We ran r2SCAN on BaMg4Sn2 [#136] and found that its imaginary part of the interband dielectric function at 3 eV is 14 and its imaginary part of the interband dielectric function at 5 eV is 4.3.
When Nb2Ir2In [#127] is calculated with r2SCAN, the In quadrupolar coupling constant CQ (absolute value) is 33.7 MHz and the highest nuclear quadrupole resonance frequency of indium is 5.62 MHz.
When K6GeBr8 [#148] is calculated with r2SCAN+rVV10, the minimum germanium–bromine bond distance d_min is 2.83 Å and the minimum potassium–bromine bond distance d_min is 3.26 Å.
We ran r2SCAN+rVV10 on Cs3RuO3 [#63] and found that its occupation n_5p per Cs atom is 5.9, its mean energy of the filled cesium 5p states measured from the valence band edge is -9.74 eV, its occupation n_4d per Ru atom is 6.4, its mean energy of the filled ruthenium 4d states measured from the valence band edge is -3.21 eV, its occupation n_2p per O atom is 5.0 and its mean energy of the filled oxygen 2p states measured from the valence band edge is -4.28 eV.
We ran r2SCAN+U on MgMn5O8 [I-4m2] and found that its C11 is 287 GPa, its C12 is 79.0 GPa, its C13 is 104 GPa, its C33 is 170 GPa, its C44 is 60.9 GPa and its C66 is 27.3 GPa.
We ran r2SCAN on Ca2BiF [P4/nmm] and found that its zz component of the Bi electric-field-gradient tensor in its principal axis system is -6.48 ×10²¹ V/m², its Bi quadrupolar asymmetry parameter ηQ is 0.00, its Bi quadrupolar coupling constant CQ (absolute value) is 66.1 MHz, its highest nuclear quadrupole resonance frequency of bismuth is 11.0 MHz, its zz component of the F electric-field-gradient tensor in its principal axis system is -3.06 ×10²¹ V/m² and its F quadrupolar asymmetry parameter ηQ is 0.00.
We ran r2SCAN on Y3Mg3ZnGa2 [#189] and found that its volume per atom is 22.4 Å^3/atom.
We ran r2SCAN on Li3OsH7 [#8] and found that its energy above the convex hull is 40 meV atom⁻¹, its cohesive energy per atom is 3.01 eV atom⁻¹, its ρ_calc is 4.20 g/cm3 and its ΔHf (incl. SOC) is -0.356 eV atom⁻¹.
When BaMnCoP2 [#119] is calculated with r2SCAN, the K0 is 63 GPa.
We ran r2SCAN on Mg4RhPd [#123] and found that its C_abs/V of a small sphere in water (400–700 nm) is 25 μm²/μm³ and its C_abs/V of a small sphere in water (700–1350 nm) is 4.8 μm²/μm³.
When HfZr5P6 [C2/m] is calculated with r2SCAN, the average partial charge on hafnium by Bader partitioning is 1.83 e, the average partial charge on zirconium by Bader partitioning is 1.74 e and the average partial charge on phosphorus by Bader partitioning is -1.76 e.
When NbIr3 [#194] is calculated with r2SCAN, the mean Nb Bader volume is 11.1 Å3 and the mean Ir Bader volume is 16.1 Å3.